{"compound": "Mg₃RhAg₂ intermetallic", "space_group": "P3̄m1", "system": "(101̄0) facet, 3.9 Å thick film", "method": "r²SCAN+D3(BJ)-ATM", "surface energy σ [J/m²]": 1.28}
{"compound": "Cd2HgSe2Te", "space_group": "Cm", "system": "(010) surface, 4.4 Å film", "method": "HSE", "E_vac − E_CBM [eV]": 3.54}
{"compound": "HfRh₂Zn intermetallic", "space_group": "P4/mmm", "system": "neutral Zn-on-Rh antisite (Zn_Rh), relative to the pure elements, supercell of 32 atoms", "method": "HSE", "remark": "doubtful: it includes the strain energy of another functional's geometry", "defect formation enthalpy ΔHf [eV]": 3.40}
{"compound": "KAu₃Sn₃ intermetallic", "space_group": "Pmmn", "method": "r²SCAN+SOC", "E_f [eV atom⁻¹]": -0.27}